Computed values

## titanium aluminide (TiAl) (space group #51)
HSE06 results
remark: doubtful: it includes the strain energy of another functional's geometry
formation energy from the elements: -0.33 eV atom⁻¹
observed: TiAl (P4/mmm): formation enthalpy = -72.4 kJ/mol (from fcc Al and alpha-Ti)

## Hf$_2$In$_3$Rh$_2$Sc (space group #40)
r2SCAN results
D(E) averaged from about 0.4 eV below to about 0.4 eV above E$_F$: 0.501 states/eV per atom

## AgCaGaMg (space group #216), (110) surface, 4.9 Å thick
PET-OMAD-S (machine-learned potential) results
surface energy: 0.58 J/m^2

## CoGeMo (space group #62), (001) surface, 10.4 Å thick
r2SCAN+rVV10 results
D(E) averaged from about 0.2 eV below to about 0.2 eV above E$_F$: 0.851 states/eV per atom

## SrSi6 (space group Cmcm), Al substituting for Si (site 2 of 3), 1 in 36
r2SCAN-L results
D(E) averaged from about 0.4 eV below to about 0.4 eV above E$_F$: 0.272 states/eV per atom

## In$_2$SbTe (space group #123)
PBEsol results
remark: without LO-TO splitting
highest Γ-point phonon frequency: 139 1/cm

## Al$_2$NiPd$_3$Zr$_2$ (space group #156), (11-20) surface, 8.4 Å thick
r2SCAN+rVV10 results
D(E) averaged from about 0.2 eV below to about 0.2 eV above E$_F$: 0.617 states/eV per atom

## Ag$_3$Au$_{12}$Ti (space group #123)
r2SCAN results
cell parameter a: 4.123 Å
lattice constant c: 16.39 Å